Simulation summary

formula; system; theory; remark; overall free-energy barrier ΔG‡ (80 °C, largest climb from the reactants or any earlier minimum) [kJ/mol]; log10 of the Eyring rate constant per bond (s⁻¹) at 80 °C and 1 M etchant
breaking of the Si–C bond in SiF3-CH2CH2SiH3 (model cluster for SiC or SiCO) by aqueous HF; 3 additional explicit water molecules, 1 M etchant, associative mechanism; ωB97M-V/SMD//B3LYP-D4; "this method missed its lab check; the change with temperature is unreliable"; 146.5; -8.8
Ge-Si bond breaking by OH⁻(aq) in SiGe modeled as a Ge(SiH3)(OH)F-SiH3 cluster; 3 additional explicit water molecules, 1 M etchant, associative mechanism; ωB97M-V/SMD//B3LYP-D4; "this method missed its lab check; the change with temperature is unreliable; ωB97M-V's barriers for Ge and SiGe are far above those from measured etch rates"; 88.5; -0.2
the aqueous cleavage of the Si-N bond of Si(OH)3-NHSiH3 (a cluster model of silicon nitride) by HF2⁻; 6 further explicit waters, etchant at 1 mol/L, associative path; ωB97M-V/SMD//B3LYP-D4; "this method missed its lab check; the change with temperature is unreliable; ωB97M-V's Si-N barriers are far below those from measured etch rates"; 65.6; 3.2
the aqueous cleavage of the Si-H bond of SiH(NH2)2-H (a cluster model of hydrogen-rich nitride or polysilazane) by HF2⁻; 3 further explicit waters, etchant at 1 mol/L, associative path; ωB97M-V/SMD//B3LYP-D4; "this method missed its lab check; the change with temperature is unreliable; probably overstates the barrier, as another protonated group would leave first"; 89.6; -0.4
silicon–hydrogen bond cleavage by the OH⁻ ion in water for silicon modeled as a Si(SiH3)3-H cluster; 4 additional explicit water molecules, 1 M etchant, associative mechanism; ωB97M-V/SMD//B3LYP-D4; "this method missed its lab check; the change with temperature is unreliable"; 86.1; 0.1
Si(SiH3)(OH)2-SiH3 + HO2⁻ reaction in water (Si–Si bond oxidation, silicon cluster model); stepwise oxidative pathway, 1 M etchant, 6 added explicit waters; ωB97M-V/SMD//B3LYP-D4; "this method missed its lab check; the change with temperature is unreliable"; 33.7; 7.9
aqueous GeH2(SiH3)-SiH3 + HF reaction (Ge–Si cleavage, SiGe cluster model); microsolvated by 4 additional H2O, c(etchant) = 1 mol/L, direct path without an adduct; ωB97M-V/SMD//B3LYP-D4; "this method missed its lab check; the change with temperature is unreliable; ωB97M-V's barriers for Ge and SiGe are far above those from measured etch rates"; 180.8; -13.9
the aqueous cleavage of the W-O bond of WO2(OH)-OWO2OH (a cluster model of WO3) by F⁻; 2 further explicit waters, etchant at 1 mol/L, a path on which the metal first binds the new group; ωB97M-V/SMD//B3LYP-D4; "this method missed its lab check; the change with temperature is unreliable; the metal has fewer neighbors than in many solids, so may react far more easily than its film; the metal may hold too few waters; ωB97M-V's barriers on metals are below measured ones; forms with a further bridge, which can be much lower, were left out"; 38.4; 7.2